First-principles data

* hydroxylated α-cristobalite SiO2(101) (single silanols, 4.9 OH/nm²), band of the O-H stretch of hydrogen-bonded OH bonded to Si (one mode per cell) at the reacting site before the step Zn-O-H* + HfCl4 → Zn-O-HfCl3* + HCl (earlier: ZnMe2 binds at O-H and loses Me as CH4, then H2O replaces the grafted group's Me with OH, releasing CH4), supercell cross-section 1.6 nm²: DFT-PBEsol (remark: not checked against measurements; rough, from few k-points) sum of the two in-plane components of the infrared intensity per cell 2000 km/mol